First-principles data

At the LAK on r²SCAN geometries level, a Zn atom (bonded to 3 O; 3.53 Å from the defect) at an O vacancy holding one H (charge +1; as H on metal; the missing O was bonded to 1 Ga and 3 Zn; nearest metals Ga at 1.8 Å, Zn at 2.0 Å, Zn at 2.5 Å, Zn at 2.7 Å and Ga at 3.2 Å) in amorphous Ga-Zn oxide (Ga:Zn = 1:5) (remark: such values missed their lab check; a learned potential made the glass) shows a ⁶⁷Zn quadrupolar coupling constant C_Q of 59.3 MHz.

At the HSE06 on r²SCAN geometries level, a Zn atom (bonded to 4 O; 3.91 Å from the defect) at an O vacancy holding two H (charge 0; as two H on metals; the missing O was bonded to 2 Ga and 1 Zn; nearest metals Ga at 1.8 Å, Ga at 1.9 Å, Zn at 2.5 Å, Ga at 2.6 Å and Zn at 3.2 Å) in amorphous InGaZnO_x (In/Ga/Zn molar ratio 1/3/6) (remark: such values missed their lab check; a learned potential made the glass) shows a ⁶⁷Zn quadrupolar coupling constant C_Q of -24.4 MHz.

According to LAK on r²SCAN geometries, a Zn atom (with a share of the trapped electrons; neighbours O at 1.96, 2.07 and 2.16 Å; nearest metal Ga at 2.42 Å; 1.78 Å from the defect) at an O vacancy with one H 2.2 Å away (charge -1; as H on metal; the missing O was bonded to 1 In, 1 Ga and 2 Zn; the metals nearest to the vacant site are Ga at 1.7 Å, Zn at 1.8 Å, Zn at 2.3 Å, In at 2.4 Å and Zn at 2.9 Å) in a-InGaZnO₄ obtained at a quenching rate of 3 K ps⁻¹ (remark: such values missed their lab check; a learned potential made the glass; metals trap two of the electrons, and in HSE06 such forms are almost never as stable as charge +1) has a ⁶⁷Zn quadrupolar coupling constant C_Q of 24.1 MHz and an asymmetry parameter η of the electric field gradient tensor of 0.74.

At the LAK on r²SCAN geometries level, a Zn atom (bonded to 3 O; to 4 O without the defect; 1.79 Å from the defect) at an O vacancy (charge 0; the missing O was bonded to 2 In and 2 Zn; nearest metals Zn at 1.8 Å, In at 2.2 Å, In at 2.2 Å, Zn at 2.4 Å and Zn at 3.1 Å) in amorphous In-Zn oxide (In:Zn = 1:3) (remark: such values missed their lab check; a learned potential made the glass; it may ionize in a larger cell) shows a ⁶⁷Zn quadrupolar coupling constant C_Q of -13.3 MHz.

At the LAK on r²SCAN geometries level, a Zn atom (bonded to 4 O at 2.00 to 2.05 Å) in gallium zinc oxide (amorphous, 1 Ga per 2 Zn) (defect-free, quenched sample 7) (remark: such values missed their lab check; a learned potential made the glass) shows a ⁶⁷Zn quadrupolar coupling constant C_Q of -18.8 MHz.

According to LAK on r²SCAN geometries, a Zn atom (bonded to 4 O; to 5 O without the defect; 3.21 Å from the defect) at interstitial H (charge -1; as H on metal; nearest metals Zn at 1.6 Å, In at 1.9 Å, Zn at 2.1 Å, Zn at 2.6 Å and Zn at 3.2 Å) in indium zinc oxide (amorphous, 1 In per 2 Zn) (remark: such values missed their lab check; a learned potential made the glass; usually not the lowest form at this charge) has a ⁶⁷Zn quadrupolar coupling constant C_Q of 29.9 MHz.

At the LAK on r²SCAN geometries level, a Zn atom (bonded to 4 O; to 5 O without the defect; 2.06 Å from the defect) at an O vacancy (charge +2; the missing O was bonded to 2 Ga and 1 Zn; nearest metals Zn at 2.1 Å, Ga at 2.1 Å, Ga at 2.5 Å, Ga at 3.1 Å and Ga at 3.7 Å) in gallium zinc oxide (amorphous, 1 Ga per 1 Zn) (remark: such values missed their lab check; a learned potential made the glass; includes a lasting rearrangement of the glass) shows a ⁶⁷Zn quadrupolar coupling constant C_Q of 19.2 MHz.

According to r²SCAN, a Zn atom (bonded to 4 O; to 5 O without the defect; 3.74 Å from the defect) at an O vacancy (charge +2; the missing O was bonded to 1 Ga and 2 Zn; nearest metals Zn at 2.1 Å, Zn at 2.3 Å, Ga at 2.9 Å, Zn at 3.1 Å and Zn at 3.2 Å) in amorphous In-Ga-Zn oxide (In:Ga:Zn = 1:1:4) (remark: such values missed their lab check; a learned potential made the glass; the sign means little, as η is near 1) has a ⁶⁷Zn quadrupolar coupling constant C_Q of 21.6 MHz and an asymmetry parameter η of the electric field gradient tensor of 0.93.

According to r²SCAN, a Zn atom (bonded to 4 O; 3.95 Å from the defect) at an O vacancy (charge +2; the missing O was bonded to 1 In, 1 Ga and 2 Zn; nearest metals Zn at 2.1 Å, Zn at 2.3 Å, In at 2.4 Å, Ga at 2.4 Å and Zn at 3.3 Å) in amorphous In-Ga-Zn oxide (In:Ga:Zn = 2:1:3) (remark: such values missed their lab check; a learned potential made the glass) has a ⁶⁷Zn quadrupolar coupling constant C_Q of 21.4 MHz and an asymmetry parameter η of the electric field gradient tensor of 0.32.

According to LAK on r²SCAN geometries, a Zn atom (bonded to 4 O at 1.92 to 2.01 Å) in indium zinc oxide (amorphous, 1 In per 5 Zn) (defect-free, quenched sample 3) (remark: such values missed their lab check; a learned potential made the glass; the sign means little, as η is near 1) has a ⁶⁷Zn quadrupolar coupling constant C_Q of 14.9 MHz.

At the LAK on r²SCAN geometries level, a Zn atom (bonded to 4 O; 3.51 Å from the defect) at an O vacancy (charge +2; the missing O was bonded to 2 Ga and 1 Zn; nearest metals Ga at 2.3 Å, Zn at 2.3 Å, Ga at 2.4 Å, Ga at 3.1 Å and Ga at 3.4 Å) in gallium zinc oxide (amorphous, 2 Ga per 1 Zn) (remark: such values missed their lab check; a learned potential made the glass) shows a ⁶⁷Zn quadrupolar coupling constant C_Q of 13.0 MHz.

According to LAK on r²SCAN geometries, a Zn atom (bonded to 4 O; to 5 O without the defect; 2.44 Å from the defect) at an O vacancy (charge 0; the missing O was bonded to 1 In and 2 Zn; nearest metals Zn at 1.7 Å, In at 1.8 Å, Zn at 2.4 Å, In at 3.5 Å and In at 3.5 Å) in indium zinc oxide (amorphous, 2 In per 1 Zn) (remark: such values missed their lab check; a learned potential made the glass; includes a lasting rearrangement of the glass; the sign means little, as η is near 1) has a ⁶⁷Zn quadrupolar coupling constant C_Q of 24.7 MHz.

According to LAK on r²SCAN geometries, a Zn atom (with a share of the trapped electrons; neighbours O at 1.96, 1.96 and 2.19 Å; nearest metal Ga at 2.51 Å; 1.58 Å from the defect) at an O vacancy holding one H (charge -1; as H on metal; the missing O was bonded to 1 Ga and 2 Zn; nearest metals Zn at 1.6 Å, Ga at 1.7 Å, Zn at 2.1 Å, Zn at 3.2 Å and Ga at 3.3 Å) in amorphous InGaZnO_x (In/Ga/Zn molar ratio 1/1/2) (remark: such values missed their lab check; a learned potential made the glass; it may ionize in a larger cell; metals trap two of the electrons, and in HSE06 such forms are almost never as stable as charge +1) has a ⁶⁷Zn quadrupolar coupling constant C_Q of 21.8 MHz and an asymmetry parameter η of the electric field gradient tensor of 0.24.

At the r²SCAN with semicore states level, a Zn atom (bonded to 4 O at 1.94 to 2.02 Å) in indium zinc oxide (amorphous, 1 In per 1 Zn) (defect-free, quenched sample 6) (remark: such values missed their lab check; a learned potential made the glass) shows a ⁶⁷Zn quadrupolar coupling constant C_Q of 20.0 MHz.

According to LAK on r²SCAN geometries, a Zn atom (bonded to 4 O; 3.51 Å from the defect) at interstitial H (charge -1; as H on metal; nearest metals Ga at 1.6 Å, Ga at 2.3 Å, Ga at 2.6 Å, Ga at 3.0 Å and Ga at 3.2 Å) in gallium zinc oxide (amorphous, 5 Ga per 1 Zn) (remark: such values missed their lab check; a learned potential made the glass; usually not the lowest form at this charge) has a ⁶⁷Zn quadrupolar coupling constant C_Q of -5.4 MHz.

At the LAK on r²SCAN geometries level, a Zn atom (bonded to 4 O at 1.90 to 2.00 Å) in amorphous InGaZnO_x (In/Ga/Zn molar ratio 1/4/1) (defect-free, quenched sample 5) (remark: such values missed their lab check; a learned potential made the glass) shows a ⁶⁷Zn quadrupolar coupling constant C_Q of -13.5 MHz.